Calculations on the reaction Ru(chd)(CO)3* → Ru(chd)(CO)2* + CO* on Ru(10-15) precovered with 5.9 O per nm² (1.69 nm² cell, chd: 1,3-cyclohexadiene) with harmonic transition-state theory on optB88-vdW//rev-vdW-DF2 (remark: the same calculation in rev-vdW-DF2 missed its lab check on clean surfaces' barriers; the layer rearranges into a higher form than its reference, and a lower one may exist; the search may have missed a lower arrangement of the layer; may be too fast, as any rise to the separated fragments isn't counted) yield a log10 of the reaction probability per collision from the gas (300 °C, if the layer doesn't block it) of 0.0.

Calculations on breakdown of IrH(PF$_{3}$)$_{4}$* into IrH(PF$_{3}$)$_{3}$* and PF$_{3}$* on an Ir(111) surface carrying a preadsorbed O layer of 5.0 atoms per nm² (supercell area of 1.61 nm²) with harmonic transition-state theory on RPBE//rev-vdW-DF2 (remark: any barrier to entering the layer is left out; the saddle is mainly another motion than the bond's breaking; may be too fast, as any rise to the separated fragments isn't counted) yield a log10 of the reaction probability per collision from the gas (300 °C, if the layer doesn't block it) of -28.6.

With harmonic transition-state theory on rev-vdW-DF2, we obtain for the loss of one H atom from adsorbed CH$_{3}$CH$_{2}$I to the Mo(110) surface, leaving CH$_{2}$CH$_{2}$I* and H*, at a CH$_{2}$CHCHCH$_{2}$ precoverage of 1.8 per nm² (supercell area of 1.12 nm²) (remark: this method missed its lab check on clean surfaces' barriers; the layer has a lower arrangement that the search missed; any barrier to entering the layer is left out; the saddle is mainly another motion than the bond's breaking; further bonds break past the saddle) a log10 of the reaction probability per collision from the gas (300 °C, if the layer doesn't block it) of 0.0.

With harmonic transition-state theory on rev-vdW-DF2, we obtain for the dissociation of adsorbed (CH$_{3}$)$_{3}$CNH$_{2}$ into adsorbed CH$_{3}$C(CH$_{2}$)(CH$_{3}$)NH$_{2}$ and H on Rh(111) with 1.9 preadsorbed Cp ligands per nm² (supercell area of 1.57 nm²) (remark: this method missed its lab check on clean surfaces' barriers; any barrier to entering the layer is left out; may be too fast, as any rise to the separated fragments isn't counted) a log10 of the reaction probability per collision from the gas (300 °C, if the layer doesn't block it) of -0.4.